Calculated properties

DFT-r2SCAN run on SrGe/β-Ga2O3 (001) Schottky junction finished: interface energy = -1.67 J/m²
DFT-r2SCAN run on NbRh3/InP (110) Schottky junction finished: interface energy = 0.43 J/m²
DFT-r2SCAN run on Mo3Si on Si(001), with segregated N finished: interface energy = 1.09 J/m²
DFT-r2SCAN run on Ta2C/H-terminated diamond (111) Schottky junction finished: interface energy = 2.53 J/m²
DFT-r2SCAN run on Yb3Ge5 on InAlAs2(110) finished: interface energy = 0.04 J/m²
DFT-r2SCAN run on WC/InAlP2 (001) Schottky junction finished: interface energy = 2.20 J/m²
DFT-r2SCAN run on HfGa3/Ge (110) Schottky junction finished: interface energy = 0.91 J/m²
DFT-r2SCAN run on ScNi2Ga/c-BN (110) Schottky junction finished: interface energy = 2.97 J/m²
DFT-r2SCAN run on Ru2B3 on Ge(111) finished: interface energy = 1.15 J/m²
DFT-r2SCAN run on Sc/GaN (10-10) Schottky junction finished: interface energy = -4.61 J/m²
DFT-r2SCAN run on MoAl5/AlGaSb2 (110) Schottky junction finished: interface energy = 1.32 J/m²
DFT-r2SCAN run on Ni2Si/Si (110) Schottky junction, with interfacial Te finished: interface energy = 1.21 J/m²
DFT-r2SCAN run on ErBi/InGaP2 (001) Schottky junction finished: interface energy = -0.08 J/m²
DFT-r2SCAN run on RhSn/diamond (110) Schottky junction finished: interface energy = 4.43 J/m²
DFT-r2SCAN run on Mg2La/ZnO (0001) Schottky junction finished: interface energy = -7.64 J/m²
DFT-r2SCAN run on Cu on AlGaSb2(110) finished: interface energy = 0.83 J/m²
DFT-r2SCAN run on α-FeSi2/Si (110) Schottky junction finished: interface energy = 1.30 J/m²
DFT-r2SCAN run on W5Si3/O-terminated diamond (110) Schottky junction finished: interface energy = -2.55 J/m²
DFT-r2SCAN run on YAg on GaN(10-10) finished: interface energy = -0.77 J/m²
DFT-r2SCAN run on La/AlSb (110) Schottky junction finished: interface energy = -2.87 J/m²
DFT-r2SCAN run on RhSb/AlGaAs2 (110) Schottky junction finished: interface energy = 0.68 J/m²
DFT-r2SCAN run on Zr2Cu on Si(111) finished: interface energy = -1.72 J/m²
DFT-r2SCAN run on Ru/H-terminated diamond (111) Schottky junction finished: interface energy = 2.07 J/m²
DFT-r2SCAN run on Al/Ge (111) Schottky junction finished: interface energy = 0.82 J/m²